PET-OMat-S+D3(BJ) (machine-learned potential) run on Cd5ZnSTe5 [P3m1, No. 156] finished: lowest optical phonon at the zone centre (negative if imaginary) = 17.57 cm⁻¹